Relaxed structures from a DFT study of these cases:
- the reaction Zr(CH3CN)* + CH3CN(g) → Zr(CH3CN)2* at a top Zr atom (originally bonded to 6 F; already out on the surface, 6.4 Å from its lattice site) on fluorinated monoclinic ZrO2(-111), with 18.0 F per nm²
- the reaction Zr(CH3CN)2* + 4 F* → Zr vacancy + ZrF4(CH3CN)2(g) at a top Zr atom (originally bonded to 6 F; already out on the surface, 6.4 Å from its lattice site) on fluorinated monoclinic ZrO2(-111), with 18.0 F per nm²
- the reaction Zr* + 4 F* → Zr vacancy + ZrF4(g) at a top Zr atom (originally bonded to 6 F; already out on the surface, 6.4 Å from its lattice site) on fluorinated monoclinic ZrO2(-111), with 18.0 F per nm²
- the reaction Zr* + 4 F* + 2 CH3CN(g) → Zr vacancy + ZrF4(CH3CN)2(g) at a top Zr atom (originally bonded to 6 F; already out on the surface, 6.4 Å from its lattice site) on fluorinated monoclinic ZrO2(-111), with 18.0 F per nm²
- a top Zr atom (originally bonded to 6 F; already out on the surface, 6.4 Å from its lattice site) carrying 1 CH3CN on fluorinated monoclinic ZrO2(-111), with 18.0 F per nm²
- a top Zr atom (originally bonded to 6 F; already out on the surface, 6.4 Å from its lattice site) carrying 2 CH3CN on fluorinated monoclinic ZrO2(-111), with 18.0 F per nm²

They can include metastable forms and reference structures, such as a clean host or a free molecule. Learned potentials proposed many of the starting structures, and made any amorphous part.

A slab (C4F48H6N2O48Zr36), relaxed in r2SCAN+rVV10 with the first 48 atoms held:
144
Lattice="11.9703 0 0 -4.9808 11.1149 0 0 0 30" pbc="T T F"
F 9.416 1.998 6.005
F 3.769 5.708 6.004
F -1.879 9.416 6
F 6.556 1.361 6.582
F 0.907 5.067 6.582
F 7.224 8.771 6.582
F 2.499 2.951 6.812
F 8.819 6.657 6.812
F 3.168 10.36 6.813
F -0.054 2.424 6.918
F 6.268 6.127 6.92
F 0.618 9.832 6.919
F 1.662 0.015 7.116
F 7.983 3.722 7.116
F 2.332 7.427 7.116
F 10.669 0.321 7.457
F 5.018 4.027 7.457
F -0.633 7.733 7.457
Zr 9.733 2.516 7.792
Zr 4.082 6.221 7.793
Zr -1.568 9.925 7.79
O 4.276 0.652 7.855
O -1.375 4.358 7.854
O 4.945 8.062 7.856
Zr 6.382 0.217 8.083
Zr 0.73 3.923 8.081
Zr 7.05 7.628 8.082
Zr 3.832 2.529 8.253
Zr -1.818 6.235 8.253
Zr 4.502 9.94 8.254
F 8.421 0.907 8.529
F 2.77 4.612 8.528
F -2.88 8.319 8.529
Zr 0.496 0.382 8.725
Zr 6.815 4.087 8.724
Zr 1.165 7.793 8.724
F 1.828 2.098 8.913
F 8.149 5.802 8.914
F 2.499 9.507 8.915
O 5.924 2.207 8.965
O 0.273 5.912 8.964
O 6.593 9.617 8.966
O -0.662 2.122 9.224
O 5.658 5.827 9.225
O 0.008 9.533 9.225
O 8.57 3.279 9.473
O 2.92 6.984 9.473
O -2.73 10.69 9.473
O 3.857 2.984 10.177
O -1.818 6.661 10.216
O 4.532 10.38 10.209
O 6.678 0.231 10.536
O 0.994 3.954 10.507
O 7.35 7.632 10.616
O 0.225 0.293 10.832
O 6.551 4.007 10.826
O 0.905 7.72 10.833
Zr 5.56 2.01 11.124
Zr -0.139 5.755 11.149
O 4.239 0.459 11.23
Zr 6.238 9.439 11.183
Zr -0.271 2.361 11.279
O -1.399 4.15 11.315
O 4.924 7.862 11.288
Zr 0.381 9.782 11.334
Zr 6.064 6.058 11.418
Zr 8.606 3.561 11.486
Zr 2.988 7.269 11.493
O 9.759 1.745 11.611
O -1.573 9.154 11.598
Zr -2.689 10.982 11.558
Zr 2.771 3.837 11.73
O 4.083 5.443 11.651
Zr 8.48 0.158 11.785
Zr -2.848 7.564 11.86
O 1.712 1.933 12.071
O 8.117 5.557 12.149
O 2.477 9.31 12.061
O 7.364 1.979 12.321
O 1.667 5.704 12.338
O -3.959 9.419 12.418
O 4.407 2.842 12.607
O -1.138 6.577 12.73
O 5.177 10.298 12.726
F -0.249 2.698 13.388
O 0.487 10.205 13.374
O 6.109 6.507 13.466
F 8.96 3.672 13.615
O 2.704 0.133 13.662
O 3.285 7.434 13.677
O 2.446 3.77 13.895
O 8.108 0.052 13.962
O 6.433 3.899 13.975
O -3.229 7.425 13.968
F 0.798 7.635 14.09
Zr 2.164 9.299 14.134
Zr 1.428 1.796 14.307
Zr 7.77 5.43 14.309
O 0.204 0.163 14.448
Zr 2.123 5.777 14.428
O 5.632 1.473 14.551
Zr 7.541 2.125 14.57
Zr 4.572 3.372 14.559
F 6.286 8.87 14.704
Zr -3.505 9.506 14.68
Zr -1.207 7.072 14.798
O -1.454 9.06 14.804
Zr 5.236 10.886 14.784
F 0.203 5.344 14.886
F 9.669 1.707 14.994
O 4.08 5.324 15.076
Zr 4.94 7.168 15.111
Zr -0.641 10.995 15.064
F 3.93 9.191 15.347
F 3.287 1.905 15.387
F -2.449 5.58 15.473
F 7.937 3.729 15.835
F 1.077 9.828 15.789
F 0.813 2.599 15.923
F 6.713 6.193 15.874
F 2.362 7.024 15.993
F -2.601 10.875 16.059
F -3.758 8.568 16.352
F 7.406 1.276 16.461
F 5.291 3.145 16.559
F -0.531 7.217 16.61
F 5.548 10.671 16.654
F 4.789 0.586 16.963
F 4.896 7.45 17.018
Zr 6.127 1.91 18.108
H 8.383 6.585 18.1
H 1.173 7.77 18.106
H 6.782 7.291 18.34
H 2.919 8.052 18.266
N 6.458 4.187 18.602
C 6.907 5.243 18.658
C 7.489 6.556 18.725
C 1.942 8.256 18.711
C 1.705 9.671 18.722
N 1.501 10.801 18.707
F 7.767 1.983 19.069
F 4.763 1.939 19.417
H 1.916 7.868 19.73
H 7.76 6.792 19.754

A slab (C4F48H6N2O48Zr36), relaxed in r2SCAN+rVV10 with the first 48 atoms held:
144
Lattice="11.9703 0 0 -4.9808 11.1149 0 0 0 30" pbc="T T F"
F 9.416 1.998 6.005
F 3.769 5.708 6.004
F -1.879 9.416 6
F 6.556 1.361 6.582
F 0.907 5.067 6.582
F 7.224 8.771 6.582
F 2.499 2.951 6.812
F 8.819 6.657 6.812
F 3.168 10.36 6.813
F -0.054 2.424 6.918
F 6.268 6.127 6.92
F 0.618 9.832 6.919
F 1.662 0.015 7.116
F 7.983 3.722 7.116
F 2.332 7.427 7.116
F 10.669 0.321 7.457
F 5.018 4.027 7.457
F -0.633 7.733 7.457
Zr 9.733 2.516 7.792
Zr 4.082 6.221 7.793
Zr -1.568 9.925 7.79
O 4.276 0.652 7.855
O -1.375 4.358 7.854
O 4.945 8.062 7.856
Zr 6.382 0.217 8.083
Zr 0.73 3.923 8.081
Zr 7.05 7.628 8.082
Zr 3.832 2.529 8.253
Zr -1.818 6.235 8.253
Zr 4.502 9.94 8.254
F 8.421 0.907 8.529
F 2.77 4.612 8.528
F -2.88 8.319 8.529
Zr 0.496 0.382 8.725
Zr 6.815 4.087 8.724
Zr 1.165 7.793 8.724
F 1.828 2.098 8.913
F 8.149 5.802 8.914
F 2.499 9.507 8.915
O 5.924 2.207 8.965
O 0.273 5.912 8.964
O 6.593 9.617 8.966
O -0.662 2.122 9.224
O 5.658 5.827 9.225
O 0.008 9.533 9.225
O 8.57 3.279 9.473
O 2.92 6.984 9.473
O -2.73 10.69 9.473
O 3.857 2.984 10.177
O -1.818 6.66 10.216
O 4.532 10.38 10.209
O 6.678 0.231 10.536
O 0.994 3.954 10.507
O 7.35 7.632 10.616
O 0.225 0.293 10.832
O 6.551 4.007 10.826
O 0.905 7.72 10.833
Zr 5.56 2.01 11.124
Zr -0.139 5.755 11.148
O 4.239 0.459 11.23
Zr 6.238 9.439 11.183
Zr -0.272 2.361 11.279
O -1.4 4.15 11.316
O 4.924 7.862 11.288
Zr 0.381 9.782 11.334
Zr 6.064 6.058 11.418
Zr 8.606 3.561 11.486
Zr 2.988 7.269 11.493
O 9.759 1.745 11.611
O -1.573 9.154 11.598
Zr -2.689 10.982 11.557
Zr 2.771 3.837 11.73
O 4.083 5.443 11.651
Zr 8.481 0.158 11.785
Zr -2.848 7.564 11.86
O 1.712 1.933 12.071
O 8.117 5.558 12.149
O 2.477 9.31 12.061
O 7.364 1.979 12.321
O 1.667 5.704 12.338
O -3.959 9.419 12.418
O 4.406 2.842 12.607
O -1.139 6.577 12.73
O 5.177 10.298 12.726
F -0.25 2.698 13.388
O 0.488 10.206 13.373
O 6.108 6.506 13.466
F 8.96 3.673 13.615
O 2.704 0.133 13.662
O 3.285 7.434 13.677
O 2.446 3.77 13.895
O 8.108 0.051 13.962
O 6.432 3.9 13.975
O -3.229 7.425 13.968
F 0.798 7.634 14.089
Zr 2.164 9.299 14.133
Zr 1.428 1.796 14.307
Zr 7.77 5.43 14.309
O 0.204 0.163 14.449
Zr 2.122 5.777 14.428
O 5.632 1.473 14.551
Zr 7.541 2.125 14.569
Zr 4.572 3.372 14.558
F 6.286 8.87 14.706
Zr -3.504 9.506 14.679
Zr -1.207 7.072 14.798
O -1.453 9.06 14.804
Zr 5.236 10.886 14.784
F 0.203 5.344 14.886
F 9.669 1.707 14.993
O 4.08 5.323 15.076
Zr 4.939 7.168 15.111
Zr -0.641 10.995 15.064
F 3.93 9.191 15.347
F 3.287 1.905 15.388
F -2.449 5.58 15.473
F 7.936 3.729 15.835
F 1.078 9.828 15.789
F 0.813 2.599 15.923
F 6.712 6.193 15.875
F 2.363 7.025 15.992
F -2.6 10.874 16.06
F -3.756 8.567 16.351
F 7.406 1.276 16.461
F 5.292 3.146 16.559
F -0.53 7.218 16.61
F 5.547 10.672 16.654
F 4.79 0.586 16.963
F 4.894 7.45 17.019
Zr 6.128 1.912 18.108
H 8.343 6.617 18.082
H 1.173 7.772 18.107
H 2.92 8.054 18.261
H 6.742 7.3 18.376
N 6.457 4.19 18.602
C 6.898 5.249 18.662
C 7.468 6.568 18.732
C 1.945 8.258 18.709
C 1.707 9.673 18.721
N 1.503 10.803 18.707
F 7.769 1.986 19.067
F 4.765 1.939 19.417
H 1.923 7.87 19.728
H 7.764 6.791 19.757

A slab (C4F48H6N2O48Zr36), relaxed in r2SCAN+rVV10 with the first 48 atoms held:
144
Lattice="11.9703 0 0 -4.9808 11.1149 0 0 0 30" pbc="T T F"
F 9.416 1.998 6.005
F 3.769 5.708 6.004
F -1.879 9.416 6
F 6.556 1.361 6.582
F 0.907 5.067 6.582
F 7.224 8.771 6.582
F 2.499 2.951 6.812
F 8.819 6.657 6.812
F 3.168 10.36 6.813
F -0.054 2.424 6.918
F 6.268 6.127 6.92
F 0.618 9.832 6.919
F 1.662 0.015 7.116
F 7.983 3.722 7.116
F 2.332 7.427 7.116
F 10.669 0.321 7.457
F 5.018 4.027 7.457
F -0.633 7.733 7.457
Zr 9.733 2.516 7.792
Zr 4.082 6.221 7.793
Zr -1.568 9.925 7.79
O 4.276 0.652 7.855
O -1.375 4.358 7.854
O 4.945 8.062 7.856
Zr 6.382 0.217 8.083
Zr 0.73 3.923 8.081
Zr 7.05 7.628 8.082
Zr 3.832 2.529 8.253
Zr -1.818 6.235 8.253
Zr 4.502 9.94 8.254
F 8.421 0.907 8.529
F 2.77 4.612 8.528
F -2.88 8.319 8.529
Zr 0.496 0.382 8.725
Zr 6.815 4.087 8.724
Zr 1.165 7.793 8.724
F 1.828 2.098 8.913
F 8.149 5.802 8.914
F 2.499 9.507 8.915
O 5.924 2.207 8.965
O 0.273 5.912 8.964
O 6.593 9.617 8.966
O -0.662 2.122 9.224
O 5.658 5.827 9.225
O 0.008 9.533 9.225
O 8.57 3.279 9.473
O 2.92 6.984 9.473
O -2.73 10.69 9.473
O 3.853 2.983 10.178
O -1.818 6.66 10.217
O 4.533 10.379 10.207
O 6.675 0.23 10.534
O 0.995 3.953 10.51
O 7.353 7.632 10.617
O 0.227 0.294 10.832
O 6.55 4.008 10.826
O 0.905 7.72 10.834
Zr 5.554 2.012 11.125
Zr -0.137 5.755 11.15
O 4.239 0.458 11.236
Zr 6.242 9.436 11.178
Zr -0.273 2.36 11.28
O -1.399 4.148 11.316
O 4.926 7.865 11.284
Zr 0.384 9.781 11.338
Zr 6.062 6.06 11.422
Zr 8.605 3.561 11.484
Zr 2.988 7.274 11.495
O 9.757 1.744 11.61
O 4.082 5.445 11.649
O -1.573 9.153 11.599
Zr -2.687 10.979 11.557
Zr 2.772 3.842 11.734
Zr 8.475 0.155 11.778
Zr -2.846 7.561 11.864
O 1.711 1.931 12.077
O 8.117 5.557 12.149
O 2.476 9.313 12.064
O 7.36 1.977 12.314
O 1.669 5.705 12.344
O -3.957 9.419 12.42
O 4.403 2.848 12.607
O -1.138 6.572 12.729
O 5.184 10.304 12.719
F -0.251 2.689 13.394
O 0.488 10.195 13.378
O 6.108 6.51 13.468
F 8.957 3.66 13.609
O 2.706 0.137 13.669
O 3.291 7.441 13.662
O 2.44 3.77 13.906
O 8.113 0.053 13.952
O 6.431 3.895 13.97
O -3.23 7.423 13.974
F 0.797 7.63 14.101
Zr 2.165 9.291 14.148
Zr 1.441 1.793 14.297
Zr 7.766 5.424 14.304
Zr 2.13 5.79 14.434
O 0.211 0.165 14.453
O 5.614 1.464 14.53
Zr 7.526 2.117 14.553
Zr 4.568 3.374 14.568
F 6.289 8.879 14.708
Zr -3.499 9.505 14.68
Zr -1.21 7.068 14.805
O -1.454 9.06 14.801
Zr 5.237 10.884 14.761
F 0.218 5.344 14.908
F 9.662 1.702 15.016
O 4.08 5.325 15.076
Zr 4.935 7.171 15.128
Zr -0.632 10.989 15.077
F 3.949 9.209 15.338
F 3.283 1.906 15.409
F -2.447 5.553 15.453
F 7.952 3.696 15.83
F 1.078 9.84 15.789
F 0.783 2.564 15.937
F 6.712 6.166 15.875
F 2.431 7.081 15.962
F -2.586 10.87 16.074
F 7.359 1.233 16.424
F -3.768 8.581 16.357
F 5.324 3.161 16.521
F -0.587 7.19 16.617
F 5.543 10.751 16.66
F 4.834 0.586 16.992
F 4.971 7.498 17.013
H -0.607 2.407 17.659
Zr 6.134 1.876 18.11
H 8.366 6.699 18.113
H 6.686 7.198 18.347
H 11.332 0.881 18.553
C 11.01 1.922 18.573
C 9.576 1.971 18.625
N 6.726 4.087 18.612
N 8.428 2.014 18.668
C 7.055 5.187 18.664
C 7.479 6.557 18.733
F 4.626 2.4 19.137
F 6.401 0.325 19.165
H -0.542 2.429 19.443
H 7.71 6.818 19.766
